Simulation summary

At the r²SCAN level, TlLu6Sc5O18 (P21/c) shows a density of 8.02 g cm⁻³, a ΔE vs. competing phases of 62 meV per atom and a cohesive energy of 6.85 eV atom⁻¹.
According to r2SCAN+U, Ni2Al2O5 (Pmma) has a formation energy from the elements of -2.41 eV atom⁻¹.